Computed values

Q: What does r2SCAN ΔSCF on r2SCAN+rVV10 geometries give for an O atom (bonded to C and Al; accepting 2 H bonds from O) of intact adsorbed AlMe2(OiPr) on α-cristobalite SiO2(101) with 4.9 single silanols per nm² (coverage 0.61 per nm²) (remark: not checked against measurements)?
A: The ΔBE(O 1s) vs. O bonded to C and Al in AlMe2(OiPr)(g) is 0.06 eV, the initial-state part of the O 1s shift (relative to O bonded to C and Al in gaseous AlMe2(OiPr)) is 0.88 eV and the final-state (screening) part of the O 1s shift (relative to O bonded to C and Al in gaseous AlMe2(OiPr)) is -0.82 eV.

Q: What does HSE06 on r2SCAN geometries give for a Zn atom (bonded to 4 O; 3.89 Å from the defect) at an O vacancy holding two H (charge 0; as two H on metals; the missing O was bonded to 1 In, 1 Ga and 2 Zn; nearest metals Ga at 1.8 Å, Zn at 2.0 Å, In at 2.2 Å, Zn at 2.3 Å and In at 3.6 Å) in a-InGaZnO4 obtained at a quenching rate of 270 K ps⁻¹ (remark: such values missed their lab check; a learned potential made the glass)?
A: The C_Q (e²qQ/h) of ⁶⁷Zn is 24.7 MHz.